Computed values

1. InAsO₄ in Pbcn, No. 60: an optimally tuned hybrid with spin-orbit coupling calculated Eg 4.39 eV